Relaxed structures from a DFT study of N on C's site at the 90° Shockley partial in C (Fd-3m)

They can include metastable forms and reference structures, such as a clean host or a free molecule. Learned potentials proposed many of the starting structures, and made any amorphous part.

The defect in the dipole's cell (C575N, charge -1), relaxed in r2SCAN:
576
Lattice="12.3639 -12.4029 0.0097 13.8274 12.4029 -0.0127 0 0 10.0687" pbc="T T T"
C 12.927 -10.569 0.022
C 14.338 -10.037 0.021
C 9.909 -8.531 0.018
C 14.278 -8.494 0.015
C 11.361 -7.996 0.016
C 15.7 -7.962 0.01
C 6.919 -6.473 0.014
C 11.338 -6.443 0.012
C 15.685 -6.438 0.007
C 8.393 -5.934 0.006
C 12.797 -5.926 0.01
C 12.816 -4.381 0.008
C 17.135 -4.421 0.003
C 5.402 -3.853 0.005
C 14.281 -3.873 0.005
C 18.57 -3.941 0.012
C 9.895 -3.845 0.007
C 18.597 -2.439 0.01
C 22.815 -2.387 0.014
C 9.958 -2.289 0.009
C 14.35 -2.329 0.002
C 2.363 -1.815 0.02
C 11.475 -1.79 0.006
C 24.089 -0.282 -0.001
C 2.201 -0.247 0.037
C 11.627 -0.243 0.016
C 22.62 0.183 0.028
C 0.715 0.265 0.023
C 4.983 0.317 0.049
C 13.112 0.261 0.002
C 22.364 1.746 0.029
C 13.252 1.807 0.004
C 4.836 1.894 0.009
C 8.998 1.932 0.018
C 19.255 2.214 0.016
C 14.742 2.312 0
C 23.807 2.321 0.014
C 10.431 2.381 0.006
C 19.264 3.802 0.009
C 10.485 3.907 0.004
C 14.816 3.858 0.002
C 20.755 4.336 0.007
C 11.932 4.4 0.003
C 16.302 4.361 0.001
C 11.953 5.933 0.004
C 16.319 5.918 0.002
C 7.637 5.955 -0.004
C 9.077 6.45 0.01
C 13.4 6.443 0.002
C 17.79 6.437 0.003
C 9.069 7.965 0.021
C 13.382 7.986 0.003
C 17.769 8.005 0
C 10.493 8.485 0.008
C 14.822 8.506 0.002
C 14.759 10.053 0.003
C 11.853 10.553 0
C 20.006 -1.924 0.058
C 20.007 -0.472 0.124
C 8.775 0.449 0.174
C 7.274 0.459 0.844
C 6.947 1.947 1.14
C 7.661 -3.818 1.236
C 7.674 -2.235 1.205
C 9.262 -1.741 1.25
C 18.057 -0.319 1.231
C 15.28 0.24 1.242
C 8.327 2.479 1.248
C 5.483 4.462 1.231
C 10.761 -10.587 1.279
C 12.181 -10.05 1.279
C 12.11 -8.505 1.274
C 16.426 -8.468 1.263
C 9.148 -8.035 1.274
C 13.545 -7.982 1.272
C 9.128 -6.457 1.268
C 13.524 -6.44 1.269
C 17.841 -6.435 1.253
C 6.179 -5.947 1.271
C 10.601 -5.93 1.27
C 14.968 -5.925 1.266
C 19.286 -5.946 1.263
C 6.17 -4.353 1.261
C 10.616 -4.368 1.268
C 14.988 -4.392 1.264
C 19.289 -4.444 1.27
C 12.1 -3.861 1.268
C 16.436 -3.895 1.261
C 20.719 -3.928 1.3
C 16.495 -2.359 1.258
C 20.701 -2.404 1.32
C 3.133 -2.323 1.279
C 12.168 -2.314 1.268
C 17.94 -1.885 1.257
C 22.113 -1.876 1.285
C 4.592 -1.763 1.286
C 13.657 -1.808 1.262
N 22.098 -0.409 1.279
C 13.79 -0.262 1.257
C 4.44 -0.199 1.346
C 9.515 -0.189 1.312
C 19.537 0.139 1.345
C 24.763 0.248 1.266
C 2.897 0.292 1.309
C 10.972 0.284 1.283
C 19.901 1.666 1.302
C 11.101 1.834 1.268
C 15.442 1.783 1.254
C 2.716 1.856 1.273
C 21.537 2.19 1.275
C 12.565 2.331 1.265
C 16.974 2.271 1.251
C 4.103 2.405 1.262
C 17.03 3.829 1.258
C 21.494 3.801 1.267
C 12.635 3.875 1.262
C 8.347 3.965 1.257
C 18.529 4.328 1.269
C 9.784 4.433 1.261
C 14.102 4.38 1.26
C 9.798 5.946 1.265
C 14.125 5.926 1.261
C 18.534 5.916 1.263
C 11.235 6.449 1.262
C 15.587 6.44 1.26
C 11.221 7.977 1.263
C 15.567 7.993 1.261
C 12.649 8.498 1.261
C 17.022 8.525 1.26
C 12.593 10.039 1.26
C 14.007 10.568 1.261
C 13.867 12.14 1.262
C 7.371 -0.158 2.318
C 6.207 2.473 2.436
C 12.933 -10.567 2.538
C 14.342 -10.034 2.539
C 9.912 -8.53 2.532
C 14.279 -8.493 2.531
C 11.363 -7.996 2.531
C 15.702 -7.966 2.526
C 6.919 -6.474 2.528
C 11.339 -6.443 2.528
C 15.687 -6.44 2.523
C 8.391 -5.931 2.523
C 12.797 -5.926 2.527
C 17.123 -5.935 2.516
C 12.817 -4.381 2.525
C 17.135 -4.424 2.519
C 8.395 -4.344 2.513
C 18.575 -3.955 2.521
C 14.281 -3.873 2.522
C 5.434 -3.823 2.525
C 9.889 -3.839 2.527
C 18.592 -2.47 2.526
C 22.829 -2.395 2.535
C 9.942 -2.279 2.531
C 14.349 -2.331 2.52
C 5.392 -2.223 2.517
C 2.356 -1.818 2.533
C 11.468 -1.786 2.532
C 15.811 -1.834 2.514
C 7.021 -1.7 2.452
C 15.934 -0.285 2.504
C 24.109 -0.282 2.535
C 2.197 -0.246 2.544
C 11.619 -0.242 2.546
C 17.39 0.182 2.473
C 22.631 0.182 2.491
C 0.724 0.265 2.532
C 13.113 0.262 2.53
C 17.655 1.728 2.529
C 22.368 1.747 2.511
C 13.254 1.808 2.523
C 4.811 1.943 2.528
C 8.966 1.881 2.517
C 14.745 2.312 2.516
C 23.813 2.322 2.519
C 10.415 2.357 2.524
C 19.264 3.796 2.543
C 10.477 3.896 2.52
C 14.817 3.859 2.517
C 6.204 3.97 2.472
C 20.757 4.334 2.525
C 11.929 4.393 2.52
C 16.305 4.361 2.517
C 7.633 4.46 2.508
C 11.952 5.928 2.52
C 16.322 5.922 2.517
C 7.639 5.961 2.517
C 9.08 6.45 2.525
C 13.399 6.441 2.519
C 17.797 6.444 2.519
C 9.075 7.961 2.535
C 13.382 7.982 2.519
C 17.78 8.022 2.516
C 10.5 8.48 2.524
C 14.821 8.504 2.519
C 14.757 10.05 2.519
C 11.864 10.551 2.524
C 19.975 -1.929 2.625
C 8.823 0.319 2.554
C 19.255 2.206 2.562
C 5.033 0.446 2.701
C 19.669 -0.462 2.91
C 6.522 0.454 3.377
C 18.148 -0.444 3.601
C 21.98 -0.324 3.745
C 6.851 1.935 3.671
C 10.758 -10.589 3.797
C 12.181 -10.051 3.796
C 12.11 -8.506 3.792
C 16.425 -8.462 3.789
C 9.161 -8.015 3.79
C 13.545 -7.982 3.79
C 9.136 -6.448 3.784
C 13.524 -6.441 3.786
C 17.844 -6.435 3.773
C 6.179 -5.948 3.786
C 10.605 -5.925 3.786
C 14.968 -5.927 3.783
C 19.285 -5.943 3.784
C 6.17 -4.356 3.78
C 10.619 -4.367 3.784
C 14.987 -4.395 3.781
C 19.291 -4.44 3.79
C 12.102 -3.861 3.783
C 16.435 -3.901 3.777
C 20.726 -3.949 3.81
C 7.657 -3.819 3.771
C 16.489 -2.376 3.774
C 20.718 -2.445 3.836
C 3.123 -2.332 3.785
C 12.172 -2.315 3.784
C 7.666 -2.232 3.753
C 17.925 -1.925 3.758
C 22.099 -1.893 3.784
C 4.56 -1.764 3.782
C 13.66 -1.807 3.779
C 9.223 -1.741 3.81
C 13.795 -0.261 3.782
C 4.291 -0.192 3.844
C 15.28 0.241 3.767
C 24.78 0.247 3.786
C 2.848 0.286 3.813
C 10.922 0.29 3.818
C 20.137 1.711 3.84
C 11.091 1.835 3.788
C 15.439 1.787 3.776
C 2.712 1.859 3.791
C 12.563 2.33 3.781
C 16.961 2.283 3.771
C 21.595 2.278 3.792
C 4.103 2.42 3.789
C 8.292 2.398 3.759
C 17.026 3.836 3.776
C 21.529 3.837 3.781
C 8.33 3.928 3.766
C 12.635 3.874 3.779
C 18.526 4.338 3.786
C 9.775 4.414 3.776
C 14.103 4.379 3.777
C 5.485 4.458 3.752
C 9.793 5.935 3.78
C 14.125 5.925 3.777
C 18.532 5.919 3.779
C 11.235 6.439 3.778
C 15.586 6.438 3.777
C 11.224 7.966 3.778
C 15.566 7.99 3.776
C 12.652 8.493 3.779
C 17.018 8.52 3.775
C 12.599 10.034 3.779
C 14.013 10.567 3.78
C 13.883 12.14 3.782
C 9.369 -0.193 3.858
C 20.516 0.169 3.952
C 6.43 -0.178 4.832
C 14.28 -8.492 5.05
C 15.702 -7.959 5.045
C 6.92 -6.471 5.046
C 11.339 -6.442 5.046
C 15.689 -6.433 5.042
C 8.393 -5.932 5.04
C 12.798 -5.925 5.045
C 17.129 -5.926 5.034
C 8.4 -4.353 5.029
C 12.817 -4.38 5.043
C 17.146 -4.407 5.037
C 5.402 -3.853 5.04
C 14.283 -3.872 5.039
C 18.593 -3.921 5.046
C 9.895 -3.845 5.041
C 18.63 -2.393 5.05
C 22.828 -2.418 5.04
C 5.344 -2.295 5.031
C 9.958 -2.289 5.043
C 14.352 -2.328 5.036
C 11.475 -1.79 5.041
C 15.824 -1.833 5.027
C 6.798 -1.726 4.964
C 15.988 -0.29 4.997
C 24.102 -0.288 5.031
C 17.542 0.191 4.952
C 22.652 0.187 4.995
C 13.111 0.261 5.037
C 17.694 1.735 5.003
C 13.252 1.808 5.039
C 22.377 1.755 5.048
C 4.836 1.893 5.044
C 14.743 2.313 5.034
C 23.815 2.326 5.047
C 10.43 2.381 5.04
C 6.209 2.452 4.968
C 19.268 3.806 5.043
C 10.485 3.907 5.038
C 14.816 3.859 5.036
C 6.199 3.958 5.001
C 20.758 4.34 5.039
C 7.632 4.448 5.022
C 11.932 4.399 5.037
C 16.303 4.361 5.035
C 11.954 5.931 5.038
C 16.319 5.918 5.036
C 7.638 5.952 5.029
C 9.08 6.442 5.042
C 13.401 6.442 5.037
C 17.79 6.438 5.037
C 13.384 7.983 5.038
C 17.769 8.005 5.034
C 10.502 8.467 5.034
C 14.823 8.505 5.037
C 14.761 10.051 5.04
C 11.86 10.543 5.034
C 12.931 -10.568 5.059
C 14.341 -10.036 5.057
C 9.913 -8.527 5.051
C 11.363 -7.994 5.05
C 20.076 -1.932 5.13
C 2.364 -1.816 5.056
C 2.205 -0.247 5.077
C 11.626 -0.243 5.051
C 0.724 0.264 5.065
C 4.984 0.317 5.084
C 8.998 1.932 5.052
C 19.262 2.223 5.055
C 9.075 7.95 5.052
C 8.775 0.449 5.209
C 20.406 -0.454 5.406
C 7.275 0.459 5.878
C 21.901 -0.447 6.135
C 7.674 -2.235 6.239
C 6.947 1.946 6.174
C 10.754 -10.589 6.314
C 12.179 -10.053 6.314
C 12.109 -8.506 6.309
C 16.426 -8.468 6.297
C 9.148 -8.032 6.308
C 13.545 -7.982 6.307
C 9.128 -6.455 6.302
C 13.524 -6.44 6.303
C 17.841 -6.436 6.287
C 19.284 -5.952 6.296
C 6.18 -5.946 6.305
C 10.601 -5.929 6.304
C 14.97 -5.924 6.3
C 19.289 -4.453 6.305
C 6.17 -4.353 6.295
C 10.616 -4.367 6.302
C 14.99 -4.39 6.297
C 20.721 -3.966 6.339
C 12.101 -3.861 6.302
C 16.442 -3.891 6.294
C 7.662 -3.818 6.27
C 16.501 -2.354 6.289
C 3.133 -2.323 6.314
C 12.169 -2.313 6.302
C 17.951 -1.878 6.292
C 22.115 -1.941 6.298
C 4.592 -1.763 6.321
C 13.659 -1.807 6.295
C 9.262 -1.741 6.285
C 13.795 -0.262 6.288
C 18.09 -0.319 6.251
C 9.515 -0.189 6.346
C 15.292 0.241 6.271
C 24.747 0.244 6.298
C 2.898 0.292 6.346
C 10.971 0.284 6.317
C 11.101 1.835 6.303
C 15.447 1.783 6.285
C 2.717 1.855 6.308
C 21.54 2.21 6.307
C 12.565 2.332 6.299
C 16.977 2.273 6.285
C 4.103 2.404 6.297
C 8.328 2.478 6.283
C 17.031 3.831 6.291
C 21.495 3.809 6.298
C 12.635 3.875 6.297
C 8.347 3.964 6.292
C 18.529 4.332 6.303
C 9.785 4.43 6.296
C 14.102 4.38 6.295
C 5.482 4.461 6.265
C 9.799 5.941 6.301
C 14.125 5.926 6.296
C 18.534 5.918 6.297
C 11.236 6.446 6.298
C 15.587 6.44 6.295
C 11.222 7.972 6.299
C 15.567 7.993 6.296
C 12.648 8.495 6.297
C 17.022 8.524 6.295
C 12.591 10.035 6.295
C 14.005 10.567 6.297
C 13.861 12.137 6.3
C 20.717 -2.473 6.369
C 4.441 -0.2 6.382
C 19.902 1.691 6.353
C 19.554 0.155 6.453
C 7.372 -0.158 7.352
C 8.395 -4.344 7.547
C 15.814 -1.833 7.546
C 7.021 -1.7 7.487
C 15.943 -0.284 7.533
C 24.04 -0.291 7.533
C 17.404 0.183 7.504
C 22.508 0.197 7.514
C 22.343 1.753 7.548
C 14.746 2.312 7.55
C 6.207 2.472 7.471
C 6.203 3.968 7.506
C 7.632 4.458 7.542
C 12.928 -10.569 7.573
C 14.339 -10.035 7.573
C 9.906 -8.532 7.566
C 14.278 -8.494 7.566
C 11.36 -7.998 7.566
C 15.701 -7.967 7.56
C 6.919 -6.473 7.563
C 11.338 -6.445 7.563
C 15.686 -6.441 7.557
C 8.391 -5.93 7.557
C 12.797 -5.927 7.561
C 17.122 -5.936 7.55
C 12.817 -4.381 7.559
C 17.134 -4.426 7.553
C 18.572 -3.958 7.555
C 14.282 -3.873 7.556
C 5.434 -3.823 7.56
C 9.89 -3.839 7.561
C 18.591 -2.471 7.559
C 22.818 -2.396 7.571
C 9.942 -2.279 7.565
C 14.35 -2.33 7.552
C 5.392 -2.223 7.552
C 19.976 -1.942 7.646
C 2.354 -1.818 7.568
C 11.469 -1.786 7.565
C 2.193 -0.247 7.579
C 11.62 -0.242 7.579
C 0.715 0.264 7.566
C 8.823 0.319 7.588
C 13.116 0.262 7.562
C 17.655 1.732 7.565
C 13.255 1.808 7.555
C 4.811 1.943 7.562
C 8.966 1.881 7.551
C 19.25 2.225 7.604
C 23.8 2.317 7.553
C 10.416 2.357 7.559
C 19.261 3.805 7.579
C 10.477 3.896 7.556
C 14.818 3.859 7.551
C 20.755 4.337 7.561
C 11.929 4.394 7.556
C 16.305 4.362 7.551
C 11.951 5.929 7.556
C 16.322 5.922 7.552
C 7.637 5.957 7.552
C 9.08 6.443 7.563
C 13.398 6.441 7.555
C 17.797 6.445 7.554
C 9.074 7.947 7.576
C 13.38 7.983 7.555
C 17.779 8.022 7.551
C 10.495 8.477 7.563
C 14.819 8.504 7.554
C 14.754 10.05 7.554
C 11.847 10.55 7.552
C 5.033 0.445 7.735
C 19.68 -0.45 7.866
C 6.523 0.454 8.412
C 18.137 -0.446 8.665
C 6.851 1.935 8.706
C 10.741 -10.591 8.827
C 12.172 -10.055 8.829
C 12.105 -8.509 8.826
C 16.424 -8.464 8.824
C 9.156 -8.018 8.825
C 13.542 -7.984 8.824
C 9.135 -6.45 8.819
C 13.522 -6.443 8.82
C 17.841 -6.438 8.807
C 6.178 -5.948 8.821
C 10.604 -5.926 8.82
C 14.966 -5.929 8.817
C 19.283 -5.946 8.818
C 6.17 -4.356 8.815
C 10.619 -4.368 8.818
C 14.985 -4.397 8.815
C 19.284 -4.446 8.825
C 12.102 -3.861 8.817
C 16.43 -3.904 8.811
C 20.717 -3.948 8.844
C 7.657 -3.819 8.806
C 16.485 -2.377 8.807
C 3.122 -2.332 8.819
C 12.173 -2.315 8.818
C 7.666 -2.232 8.787
C 17.92 -1.931 8.796
C 22.072 -1.88 8.828
C 4.56 -1.764 8.816
C 13.661 -1.807 8.812
C 9.224 -1.741 8.844
C 13.797 -0.261 8.813
C 21.922 -0.319 8.819
C 15.28 0.242 8.8
C 24.733 0.247 8.804
C 2.846 0.286 8.846
C 11.092 1.835 8.822
C 15.438 1.787 8.809
C 2.711 1.859 8.825
C 12.563 2.33 8.814
C 16.957 2.282 8.808
C 21.579 2.274 8.83
C 4.102 2.419 8.823
C 8.292 2.398 8.793
C 17.024 3.836 8.811
C 21.524 3.834 8.82
C 8.329 3.928 8.801
C 12.635 3.874 8.813
C 18.523 4.341 8.822
C 9.775 4.414 8.813
C 14.102 4.379 8.811
C 5.484 4.457 8.786
C 9.792 5.936 8.818
C 14.125 5.925 8.812
C 18.531 5.92 8.815
C 11.232 6.443 8.816
C 15.586 6.438 8.811
C 11.219 7.973 8.818
C 15.565 7.99 8.811
C 12.646 8.497 8.814
C 17.017 8.52 8.81
C 12.59 10.04 8.812
C 14.005 10.569 8.812
C 13.861 12.138 8.806
C 20.695 -2.446 8.869
C 4.291 -0.193 8.878
C 9.369 -0.193 8.892
C 10.923 0.29 8.852
C 20.12 1.711 8.87
C 20.458 0.166 8.962
C 6.43 -0.177 9.866
C 6.798 -1.726 9.999
C 15.974 -0.287 10.038
C 17.505 0.187 9.997
C 17.681 1.73 10.042
C 6.209 2.453 10.003
C 6.199 3.959 10.035
C 17.122 -5.933 10.068
C 8.4 -4.354 10.064
C 5.344 -2.295 10.065
C 15.819 -1.833 10.063
C 7.632 4.45 10.057
